First-principles data

compound & space group & case & method & remark & result \\
\hline
gas-phase dissociative ionization e⁻ + TiCl3(SMe) → TiCl3 + SMe⁺ (rearranged) + 2 e⁻ & - & - & r²SCAN-D4//ωB97X-D3(BJ) & not checked against measurements & thermodynamic energy threshold E$_{thr}$ at 0 K 10.89 eV \\
amorphous SiO$_{2}$ with a monoclinic HfO$_{2}$(001) overlayer & - & Hf atom (bonded to 6 O at 2.05 to 2.25 Å; 2.2 Å from the defect's centre; 4.1 Å into the monoclinic HfO2 from the interface) at an O vacancy (charge +1; spin moment 1 μB; 5.9 Å into the monoclinic HfO2 from the interface) in a stack & PBEsol ΔSCF on HSE06 geometries & atoms' shifts narrowly missed their lab check; one small model of the interface; includes a move of the unpaired electrons, which photoemission may not show; the frozen core made Hf's shifts 21% too large in test molecules & final-state (screening) contribution to the Hf 4f binding energy shift relative to the same atom in the defect-free structure -0.31 eV \\
Si on C's site near the interface of nitrided SiO2 on the polar faces of 4H-SiC & - & 3.8 Å into the 4H-SiC from interface 1, the Si face, (0001), of 4H-SiC against nitrided SiO2, at a site bonded to 4 Si & TASK & one site in one model; one charge is only metastable; the same calculation in HSE06 missed its lab check & ε(+2/+1) − E$_{VBM}$, 4H-SiC -0.47 eV \\
bixbyite indium sesquioxide & Ia-3, #206 & defect pair of substitutional W on the In site and the O self-interstitial (W$_{In}$–O$_{i}$), charge +1, C1 symmetry & PBEsol at r²SCAN's lattice & - & d(O–W) at the defect 1.838 angstrom \\